Simulation summary

monoclinic ordered WS0.75Se1.25 (Pm), +1.6% biaxial strain in the (001) plane; r2SCAN+D3(BJ); hole effective mass (harmonic mean over directions) 0.684 m₀; ΔE vs. the undeformed cell 7.873 meV atom⁻¹; mean in-plane stress σ_∥ (positive = tensile) 4.018 GPa
tetragonal Hf3SnPb2O9 (P4/mmm); r2SCAN+rVV10; hole effective mass (harmonic mean over directions) 0.498 m₀
triclinic C12H12N2Po2 (P-1); LDA; hole effective mass (harmonic mean over directions) 0.737 m₀
monoclinic CdK2Cl4 (C2/m); r²SCAN (remark: doubtful); hole effective mass (harmonic mean over directions) 1.407 m₀
monoclinic C2H4N4 (Cc); HSE06+D3(BJ) (remark: doubtful); hole effective mass (harmonic mean over directions) 5.899 m₀
rhombohedral In2Sc2BN5 (R3m); r²SCAN; hole effective mass (harmonic mean over directions) 0.718 m₀
TiPt2S6 (R-3); r2SCAN+D3(BJ) (remark: doubtful); hole effective mass (harmonic mean over directions) 1.246 m₀
monoclinic SiC2O4 (C2/c); r2SCAN+rVV10 (remark: doubtful); hole effective mass (harmonic mean over directions) 3.126 m₀
rhombohedral Ag3Rb2CsAs2 (R-3m); TASK; hole effective mass (harmonic mean over directions) 1.054 m₀
triclinic C18H12N4 (P-1), -1.5% biaxial strain in the (001) plane; r2SCAN+D3(BJ) (remark: doubtful); hole effective mass (harmonic mean over directions) 0.721 m₀
cubic SnOs2Zr (Fm-3m); r²SCAN; hole effective mass (harmonic mean over directions) 0.156 m₀; isotropic shear modulus μ (Hill approximation) 121.0 GPa; Hill Young's modulus E_H 309.8 GPa; single-crystal elastic constant C11 386.6 GPa; single-crystal elastic constant C12 159.9 GPa
cubic CaSiO3 perovskite, -4.5% uniaxial strain along [001], other dimensions held; r²SCAN; hole effective mass (harmonic mean over directions) 0.875 m₀; ΔE vs. the undeformed cell 27.14 meV atom⁻¹; stress along the uniaxial loading direction (positive for tension) -22.09 GPa
monoclinic Ga2Li2Se3Te (C2); r²SCAN; hole effective mass (harmonic mean over directions) 0.465 m₀; isotropic shear modulus μ (Hill approximation) 18.00 GPa; Hill Young's modulus E_H 46.47 GPa; Voigt-Reuss-Hill Poisson ratio ν_VRH 0.291; longitudinal wave speed c_L in a polycrystal 3.765 km/s
monoclinic AlAgSe2O8 (C2/m), at 4 GPa; TPSS (remark: doubtful); hole effective mass (harmonic mean over directions) 2.215 m₀
rhombohedral CuRbCs4Sb2 (R-3m), -1% uniaxial strain along [1-100]; r²SCAN (remark: doubtful); hole effective mass (harmonic mean over directions) 1.014 m₀
triclinic C18H16Cl2N4Pd (P-1); r²SCAN (remark: doubtful); hole effective mass (harmonic mean over directions) 8.103 m₀
B1 ZnO, -0.5% uniaxial strain along [111]; mBJ (remark: doubtful); hole effective mass (harmonic mean over directions) 0.953 m₀ [experiment: unstrained ZnO (wurtzite, P63mc): hole mass = 0.59 m_e]
Mg2Cd2ZnTe5 (Cm); r²SCAN; hole effective mass (harmonic mean over directions) 0.356 m₀
monoclinic GeH3BCl5NSi (P2_1/m); r2SCAN+rVV10; hole effective mass (harmonic mean over directions) 2.506 m₀
rhombohedral Ta2Mg2SrO8 (R3m); GGA-PBEsol (remark: doubtful); hole effective mass (harmonic mean over directions) 2.168 m₀
cubic NbNaO3, at 8 GPa; WC (remark: doubtful); hole effective mass (harmonic mean over directions) 1.554 m₀
Li2ZnBr2I2 (P1), +2% uniaxial strain along [010], other dimensions held; GGA-PBEsol; hole effective mass (harmonic mean over directions) 1.048 m₀; ΔE vs. the undeformed cell 0.719 meV atom⁻¹; stress along the uniaxial loading direction (positive for tension) 0.378 GPa
orthorhombic CuInSrS2Se (Cmcm); GGA-PBEsol; hole effective mass (harmonic mean over directions) 1.025 m₀
rhombohedral BaB2GeO6 (R-3); r²SCAN (remark: doubtful); hole effective mass (harmonic mean over directions) 2.285 m₀
tetragonal NbTl3O4 (I-42m); GGA-PBEsol; hole effective mass (harmonic mean over directions) 0.892 m₀
SnMgS2 (I-42d); r²SCAN; hole effective mass (harmonic mean over directions) 0.725 m₀
tetragonal CrBaO4 (I4_1/a); r²SCAN; hole effective mass (harmonic mean over directions) 2.414 m₀
monoclinic C10H10O2S2 (C2/c), +1.5% biaxial strain in the (010) plane; rVV10 (remark: doubtful); hole effective mass (harmonic mean over directions) 3.353 m₀
triclinic C10H8N2S (P-1); LDA; hole effective mass (harmonic mean over directions) 3.384 m₀
Mg2Zn3Se2O3 (P1), on the lattice of Mg2Zn3S2O3; r²SCAN; hole effective mass (harmonic mean over directions) 1.996 m₀
monoclinic C7H7NO2S4 (P2_1/c); r2SCAN+rVV10 (remark: doubtful); hole effective mass (harmonic mean over directions) 4.494 m₀
triclinic C7H5NO5 (P-1), +1.6% biaxial strain in the (100) plane; rVV10; hole effective mass (harmonic mean over directions) 2.641 m₀; ΔE vs. the undeformed cell 0.306 meV atom⁻¹; mean in-plane stress σ_∥ (positive = tensile) 0.294 GPa